Computed values

The carbon-nitrogen pair (CAl–NO) in alpha-alumina (charge 0, atom: C with 1 N at 1.29 Å and 2 O at 1.36 to 1.37 Å, part of the defect) was studied in HSE06 ΔSCF on r2SCAN geometries (remark: such values missed their lab check), where its ΔEB(C 1s) relative to C_Al (q = +1) equals -2.35 eV.

A C atom (in C2H4O2; bonded to 3 H and C) of reacted acetic acid (turned into C3H7O2 (with CH3 from the slab, on Si)) on amorphous SiO2 with a surface Si-CH3 density of 4.1 nm⁻² (surface coverage 0.69 nm⁻²) was studied in HSE06 ΔSCF on r2SCAN+rVV10 geometries (remark: not checked against measurements; one small patch, and a learned potential made the glass; other products may be lower), where its BE(C 1s) − BE(C 1s, C bonded to 3 H and C in AcOH gas) equals -2.01 eV.

Within PBEsol ΔSCF on r2SCAN+rVV10 geometries, a C atom (in C6H18HfN3; bonded to 3 H and N; one of 6 alike) of the adsorbed product of the step O-H* + Hf(NMe2)4 → O-Hf(NMe2)3* + HNMe2 on hydroxylated monoclinic HfO2(001), with 7.6 bridging OH per nm² (coverage 0.95 per nm²) (remark: not checked against measurements; the product may have lower forms) is found to have a ΔEB(C 1s) vs. C bonded to 3 H and 1 N in Hf(NMe2)4(g) of -0.54 eV.

Within PBEsol ΔSCF on r2SCAN+rVV10 geometries, a C atom (in C6H18N3Ti; bonded to 3 H and N; C-N 1.46 Å; one of 5 alike) of the adsorbed product of the step Ti(NMe2)4 → Ti(NMe2)3* + NMe2* on bare (110)-oriented molybdenum surface (surface coverage 0.89 nm⁻²) (remark: not checked against measurements; the product may have lower forms) is found to have a C 1s BE shift vs. C bonded to 3 H and N in Ti(NMe2)4(g) (adsorbate-free surface WF added) of -0.56 eV.

A C atom (in C6H5CoO; bonded to O and Co, and to 3 Ru of the surface) of reacted CoCp(CO)2 (split into C6H5CoO (on Ru) and CO (on Ru)) on bare Ru(0001) (coverage 0.99 per nm²) was studied in RPBE ΔSCF on r2SCAN+rVV10 geometries (remark: not checked against measurements; other products may be lower), where its C 1s core-level shift (CLS) referenced to gaseous CpCo(CO)₂ (C bonded to O and Co) after addition of the adsorbate-free substrate's work function equals -2.47 eV.

Within HSE06 ΔSCF on r2SCAN+rVV10 geometries, a C atom (in C12H27HfO3; bonded to 3 H and C; one of 9 alike) of the adsorbed product of the step N-H* + Hf(OtBu)4 → N-Hf(OtBu)3* + tBuOH on NH2- and NH-covered beta-phase Si3N4(0001) (6.0 and 6.0 per nm², respectively) (surface coverage 0.67 nm⁻²) (remark: not checked against measurements; the product may have lower forms) is found to have a core-level C 1s binding-energy shift (relative to C bonded to 3 H and C in gaseous Hf(OtBu)4) of -1.10 eV.